* LaPtZnAl2 (space group I4mm): PBEsol bulk modulus 98 GPa
* Cr2 Nb1 Si1 (space group Ama2): PET-OMat-S (machine-learned potential) bulk modulus 206 GPa
* Mg2CuSn (space group P4/mmm): PET-MAD-S 1.6 (machine-learned potential) bulk modulus 57 GPa
* Pt2FePd5 (space group I4/mmm): PET-OMat-S (machine-learned potential) bulk modulus 149 GPa
* Ge1 Mo1 O2 (space group C2/m): rVV10 bulk modulus 132 GPa
* ZrNb3C4 (space group Pmmm): PBEsol bulk modulus 298 GPa
* Cs5HF4 (space group C2/m): SevenNet-l3i5 (machine-learned potential) bulk modulus 15 GPa
* Pd1 Ru3 Si3 Zr2 (space group Amm2): MACE-MPA-0 (machine-learned potential) bulk modulus 193 GPa
* Al2 As1 O8 Ta1 (space group Cmmm): HISS bulk modulus 258 GPa
* S4 Sn1 Zr1 (space group P2/m): rVV10 bulk modulus 37 GPa
* TiIrCu2 (space group P4/mmm): PBEsol bulk modulus 209 GPa
* Ag1 Al2 Ti1 (space group P6̄m2): PET-OMAD-S (machine-learned potential) bulk modulus 91 GPa
* Ba1 Bi1 H1 Mg1 (space group P4/nmm): PBEsol bulk modulus 33 GPa
* Mo4 Ta1 Ti3 (space group Pmmm): HSE06 bulk modulus 198 GPa
* Ge2 O6 Zr1 (space group Cm): MACE-MPA-0 (machine-learned potential) (remark: doubtful) bulk modulus 172 GPa
* Ti2N2O (space group Cmc21): PET-OMAD-S (machine-learned potential) bulk modulus 101 GPa
* Al3N2P (space group P3m1): rev-vdW-DF2 bulk modulus 124 GPa
* V2Nb2MoWP6 (space group R3): MACE-MPA-0 (machine-learned potential) bulk modulus 225 GPa
* Br1 Na1 O6 Ra2 (space group Fm3̄m): HSE06 bulk modulus 83 GPa
* Al1 B1 Ga1 P3 (space group Imm2): PBEsol+D3(BJ)-ATM bulk modulus 109 GPa
* Al1 In2 S2 Se2 (space group C2/m): HSE06 bulk modulus 53 GPa
* Au1 Cl1 Cs2 (space group P4/mmm): PBEsol bulk modulus 17 GPa
* Mn1 O6 Sr2 Te1 (space group Fm3̄m): HSE12s (remark: not the ground state) bulk modulus 142 GPa
* Ag1 Ni5 (space group Cmmm): PET-OMat-S (machine-learned potential) bulk modulus 175 GPa